Simulation summary

1. hexagonal NbN in P-6m2, Mn solute, Δμi ≤ 0 and vacancy E_f ≥ 0 as the only bounds on the rich limits, no limits from other compounds: RPBE on r2SCAN geometries (remark: the same calculation in r2SCAN missed its lab check; this route is in doubt) activation energy for N-vacancy-mediated diffusion at equilibrium under Nb-rich conditions, referenced to the most stable site 6.79 eV, Q (V_N mechanism, equilibrium, N-rich, from the most stable site) 12.52 eV